First-principles data

Within r2SCAN meta-GGA, Sc2PbH2 (space group P63/mmc) is found to have a density of 6.52 g/cm³, an energy above competing phases of 1 meV/atom, a cohesive energy of 3.77 eV/atom and a states at Fermi level of 0.25 per eV per atom.
Within r2SCAN meta-GGA, tetragonal ordered ScMgCd$_{1.5}$Zn$_{0.5}$ (space group P-4m2) is found to have a phonon-limited resistivity at 300 K of 12 μΩ cm.
cubic CsBH$_{4}$ (space group F-43m) was studied in r2SCAN meta-GGA, where its density equals 2.49 g/cm³, its energy above competing phases equals -121 meV/atom and its cohesive energy equals 3.16 eV/atom. Experiment gives CsBH4 (cubic, Fm-3m) a density of 2.404 g/cm³.
Within r²SCAN+rVV10, MgS2 (space group Pa-3) is found to have a formation energy of -1.1 eV/atom.